Relaxed structures from a DFT study of the etch step (*Ge)2(*GeH)GeH + NF2(g) → (*Ge)2(*GeH)Ge• + NHF2(g) (NF2• taking H) on Ge(100)-(2×1), with one H on each dimer atom

They can include metastable forms, forms that only their symmetry keeps from distorting, and reference structures, such as a clean host or a free molecule. Many lattices were held, and may come from another functional. Learned potentials proposed many of the starting structures, and made any amorphous part.

A slab (2 F, 56 Ge, 24 H and 1 N atoms, net moment 1 μB), relaxed in r2SCAN+rVV10 with the first 32 atoms held:
83
Lattice="11.3135 0 0 0 11.3135 0 0 0 27.5" pbc="T T F"
H 3.677 0.849 6.007
H 9.331 0.846 6
H 4.808 1.98 6.007
H 10.467 1.982 6
H 0.846 3.674 6
H 6.505 3.677 6.007
H 1.982 4.811 6
H 7.637 4.808 6.007
H 3.674 6.503 6
H 9.334 6.505 6.007
H 4.811 7.639 6
H 10.465 7.637 6.007
H 0.849 9.334 6.007
H 6.503 9.331 6
H 1.98 10.465 6.007
H 7.639 10.467 6
Ge 2.828 0 6.937
Ge 8.485 0 6.937
Ge 0 2.828 6.937
Ge 5.657 2.828 6.937
Ge 2.828 5.657 6.937
Ge 8.485 5.657 6.937
Ge 0 8.485 6.937
Ge 5.657 8.485 6.937
Ge 1.414 1.414 8.352
Ge 7.071 1.414 8.352
Ge 4.243 4.243 8.352
Ge 9.899 4.243 8.352
Ge 1.414 7.071 8.352
Ge 7.071 7.071 8.352
Ge 4.243 9.899 8.352
Ge 9.899 9.899 8.352
Ge 11.288 0.026 9.761
Ge 8.505 2.809 9.764
Ge 2.804 2.852 9.763
Ge 0.022 5.635 9.762
Ge 5.632 5.682 9.761
Ge 2.848 8.466 9.763
Ge 8.463 8.507 9.764
Ge 5.679 11.291 9.761
Ge 4.242 1.414 11.09
Ge 7.067 4.247 11.092
Ge 9.899 7.071 11.094
Ge 1.411 9.905 11.091
Ge 9.897 1.417 11.263
Ge 1.411 4.244 11.263
Ge 4.241 7.074 11.262
Ge 7.07 9.901 11.263
Ge 2.824 0.005 12.459
Ge 5.655 2.828 12.456
Ge 8.481 5.661 12.461
Ge 11.312 8.491 12.457
Ge 8.482 0.002 12.725
Ge 11.309 2.832 12.729
Ge 2.825 5.66 12.724
Ge 5.653 8.49 12.727
Ge 1.492 1.338 14.023
Ge 6.986 1.497 14.019
Ge 4.323 4.163 14.013
Ge 9.812 4.33 14.024
Ge 7.15 6.996 14.023
Ge 1.329 7.156 14.017
Ge 9.981 9.823 14.019
Ge 4.157 9.985 14.02
Ge 5.124 0.533 15.285
Ge 3.358 2.304 15.283
Ge 7.949 3.359 15.284
Ge 6.183 5.128 15.276
Ge 10.783 6.192 15.284
Ge 9.015 7.963 15.285
Ge 2.295 9.018 15.283
Ge 0.528 10.788 15.288
H 5.506 0.152 16.735
H 2.979 2.687 16.733
H 8.322 2.968 16.732
H 5.784 5.505 16.715
H 11.179 5.813 16.73
H 8.637 8.354 16.732
H 2.677 8.635 16.733
H 0.146 11.166 16.739
F 8.676 5.61 18.061
N 7.588 5.422 18.86
F 7.144 6.685 19.075

A slab (2 F, 56 Ge, 24 H and 1 N atoms, net moment 1 μB), relaxed in r2SCAN+rVV10 with the first 32 atoms held:
83
Lattice="11.3135 0 0 0 11.3135 0 0 0 27.5" pbc="T T F"
H 3.677 0.849 6.007
H 9.331 0.846 6
H 4.808 1.98 6.007
H 10.467 1.982 6
H 0.846 3.674 6
H 6.505 3.677 6.007
H 1.982 4.811 6
H 7.637 4.808 6.007
H 3.674 6.503 6
H 9.334 6.505 6.007
H 4.811 7.639 6
H 10.465 7.637 6.007
H 0.849 9.334 6.007
H 6.503 9.331 6
H 1.98 10.465 6.007
H 7.639 10.467 6
Ge 2.828 0 6.937
Ge 8.485 0 6.937
Ge 0 2.828 6.937
Ge 5.657 2.828 6.937
Ge 2.828 5.657 6.937
Ge 8.485 5.657 6.937
Ge 0 8.485 6.937
Ge 5.657 8.485 6.937
Ge 1.414 1.414 8.352
Ge 7.071 1.414 8.352
Ge 4.243 4.243 8.352
Ge 9.899 4.243 8.352
Ge 1.414 7.071 8.352
Ge 7.071 7.071 8.352
Ge 4.243 9.899 8.352
Ge 9.899 9.899 8.352
Ge 11.29 0.023 9.762
Ge 8.507 2.806 9.763
Ge 2.807 2.851 9.764
Ge 0.024 5.634 9.762
Ge 5.635 5.68 9.762
Ge 2.851 8.464 9.764
Ge 8.462 8.507 9.765
Ge 5.681 11.289 9.762
Ge 4.248 1.416 11.091
Ge 7.073 4.246 11.092
Ge 9.903 7.072 11.092
Ge 1.416 9.904 11.092
Ge 9.898 1.412 11.263
Ge 1.414 4.243 11.264
Ge 4.244 7.072 11.264
Ge 7.068 9.897 11.265
Ge 2.831 0.005 12.458
Ge 5.662 2.829 12.458
Ge 8.489 5.657 12.459
Ge 0.003 8.487 12.457
Ge 11.312 2.828 12.726
Ge 2.83 5.659 12.726
Ge 5.655 8.486 12.733
Ge 8.482 11.312 12.727
Ge 1.495 1.335 14.019
Ge 6.989 1.495 14.022
Ge 4.328 4.164 14.017
Ge 9.82 4.324 14.02
Ge 7.157 6.991 14.022
Ge 1.333 7.153 14.019
Ge 9.981 9.819 14.017
Ge 4.158 9.985 14.023
Ge 5.121 0.538 15.284
Ge 3.355 2.307 15.28
Ge 7.957 3.357 15.283
Ge 6.193 5.124 15.278
Ge 10.787 6.186 15.283
Ge 9.022 7.955 15.282
Ge 2.292 9.02 15.281
Ge 0.526 10.788 15.282
H 5.502 0.168 16.736
H 2.976 2.689 16.73
H 8.335 2.98 16.735
H 5.811 5.495 16.725
H 11.17 5.805 16.732
H 8.656 8.339 16.733
F 5.648 8.522 16.733
H 2.66 8.642 16.735
H 0.144 11.169 16.732
N 5.298 7.962 17.929
F 6.46 7.973 18.624

A slab (2 F, 56 Ge, 24 H and 1 N atoms, net moment 1 μB), relaxed in r2SCAN+rVV10 with the first 32 atoms held:
83
Lattice="11.3135 0 0 0 11.3135 0 0 0 27.5" pbc="T T F"
H 3.677 0.849 6.007
H 9.331 0.846 6
H 4.808 1.98 6.007
H 10.467 1.982 6
H 0.846 3.674 6
H 6.505 3.677 6.007
H 1.982 4.811 6
H 7.637 4.808 6.007
H 3.674 6.503 6
H 9.334 6.505 6.007
H 4.811 7.639 6
H 10.465 7.637 6.007
H 0.849 9.334 6.007
H 6.503 9.331 6
H 1.98 10.465 6.007
H 7.639 10.467 6
Ge 2.828 0 6.937
Ge 8.485 0 6.937
Ge 0 2.828 6.937
Ge 5.657 2.828 6.937
Ge 2.828 5.657 6.937
Ge 8.485 5.657 6.937
Ge 0 8.485 6.937
Ge 5.657 8.485 6.937
Ge 1.414 1.414 8.352
Ge 7.071 1.414 8.352
Ge 4.243 4.243 8.352
Ge 9.899 4.243 8.352
Ge 1.414 7.071 8.352
Ge 7.071 7.071 8.352
Ge 4.243 9.899 8.352
Ge 9.899 9.899 8.352
Ge 11.292 0.022 9.762
Ge 8.509 2.805 9.764
Ge 2.809 2.85 9.764
Ge 0.022 5.633 9.761
Ge 5.636 5.679 9.764
Ge 2.852 8.462 9.762
Ge 8.464 8.505 9.764
Ge 5.682 11.291 9.762
Ge 4.245 1.414 11.096
Ge 7.074 4.244 11.094
Ge 9.902 7.07 11.094
Ge 1.417 9.9 11.088
Ge 9.902 1.414 11.264
Ge 1.415 4.244 11.26
Ge 4.247 7.073 11.264
Ge 7.073 9.899 11.261
Ge 5.671 2.826 12.463
Ge 8.49 5.647 12.466
Ge 0.005 8.486 12.454
Ge 2.832 11.309 12.459
Ge 0.005 2.829 12.724
Ge 2.826 5.663 12.721
Ge 5.655 8.491 12.73
Ge 8.487 11.31 12.724
Ge 1.496 1.33 14.013
Ge 6.992 1.484 14.027
Ge 4.316 4.169 14.015
Ge 9.83 4.321 14.026
Ge 7.151 7.001 14.027
Ge 1.333 7.154 14.017
Ge 9.985 9.817 14.013
Ge 4.161 9.983 14.028
Ge 5.123 0.534 15.29
Ge 3.355 2.3 15.273
Ge 7.968 3.345 15.284
Ge 6.189 5.12 15.278
Ge 10.787 6.19 15.284
Ge 9.024 7.959 15.282
Ge 2.295 9.017 15.283
Ge 0.528 10.784 15.278
H 5.498 0.169 16.743
H 2.968 2.688 16.718
H 8.342 2.972 16.737
H 11.173 5.81 16.732
H 8.661 8.351 16.728
F 5.614 8.523 16.689
H 2.661 8.635 16.735
H 0.144 11.167 16.726
H 5.406 6.694 17.095
N 5.352 7.554 17.688
F 6.582 7.45 18.349

A slab (2 F, 56 Ge, 24 H and 1 N atoms, net moment 1 μB), relaxed in r2SCAN+rVV10 with the first 32 atoms held:
83
Lattice="11.3135 0 0 0 11.3135 0 0 0 27.5" pbc="T T F"
H 3.677 0.849 6.007
H 9.331 0.846 6
H 4.808 1.98 6.007
H 10.467 1.982 6
H 0.846 3.674 6
H 6.505 3.677 6.007
H 1.982 4.811 6
H 7.637 4.808 6.007
H 3.674 6.503 6
H 9.334 6.505 6.007
H 4.811 7.639 6
H 10.465 7.637 6.007
H 0.849 9.334 6.007
H 6.503 9.331 6
H 1.98 10.465 6.007
H 7.639 10.467 6
Ge 2.828 0 6.937
Ge 8.485 0 6.937
Ge 0 2.828 6.937
Ge 5.657 2.828 6.937
Ge 2.828 5.657 6.937
Ge 8.485 5.657 6.937
Ge 0 8.485 6.937
Ge 5.657 8.485 6.937
Ge 1.414 1.414 8.352
Ge 7.071 1.414 8.352
Ge 4.243 4.243 8.352
Ge 9.899 4.243 8.352
Ge 1.414 7.071 8.352
Ge 7.071 7.071 8.352
Ge 4.243 9.899 8.352
Ge 9.899 9.899 8.352
Ge 11.29 0.023 9.762
Ge 2.807 2.85 9.764
Ge 8.507 2.806 9.764
Ge 0.024 5.634 9.762
Ge 5.633 5.68 9.763
Ge 2.851 8.463 9.765
Ge 8.463 8.506 9.765
Ge 5.68 11.29 9.763
Ge 4.244 1.413 11.094
Ge 7.07 4.243 11.093
Ge 9.901 7.07 11.093
Ge 1.413 9.901 11.093
Ge 9.899 1.413 11.264
Ge 1.415 4.243 11.265
Ge 4.243 7.072 11.266
Ge 7.07 9.898 11.265
Ge 2.828 0.001 12.46
Ge 5.657 2.829 12.46
Ge 8.485 5.657 12.459
Ge 0 8.485 12.46
Ge 8.484 0 12.727
Ge 0 2.829 12.726
Ge 2.829 5.659 12.729
Ge 5.656 8.485 12.732
Ge 1.495 1.335 14.02
Ge 6.989 1.495 14.021
Ge 4.327 4.164 14.021
Ge 9.819 4.325 14.019
Ge 7.153 6.987 14.023
Ge 1.334 7.154 14.023
Ge 9.981 9.819 14.02
Ge 4.159 9.983 14.024
Ge 5.124 0.534 15.285
Ge 3.358 2.303 15.282
Ge 7.957 3.358 15.281
Ge 6.191 5.123 15.285
Ge 10.785 6.186 15.284
Ge 9.018 7.954 15.282
Ge 2.293 9.021 15.286
Ge 0.526 10.788 15.284
H 5.503 0.16 16.738
H 2.976 2.683 16.732
H 8.338 2.977 16.732
H 5.814 5.494 16.732
H 11.164 5.805 16.734
H 8.645 8.333 16.735
F 5.649 8.483 16.68
H 2.664 8.643 16.738
H 0.144 11.169 16.733
N 5.911 8.645 18.01
F 4.958 7.889 18.605
